## TaRuIrCo in Pmmm
PBEsol results
formation energy: -0.39 eV/atom

## VOF$_3$ in P$\bar{4}$2$_1$m
PBE+D3(BJ) results
formation energy: -2.60 eV/atom